DFT results

compound & case & theory & remark & optical dielectric constant along the a axis & ε^∞_bb & ε^∞_cc \\
\hline
rutile TiO2 with 1 Ge for Ti in 8 formula units & (110) film at +2% biaxial strain, space group C2/m, the ideal rutile cell's axes a ≤ b & PBEsol on r2SCAN+rVV10 geometries & this method missed its lab check; for one orientation of the dopants & 6.74 & 6.74 & 8.09 \\